DFT results

r2SCAN50 gives Ba4Si3GeN8 (P-4) (remark: doubtful: it includes the strain energy of another functional's geometry) a ΔE_mix vs. I-42d BaSiN₂ and I-42d BaGeN₂ of 10.82 meV atom⁻¹.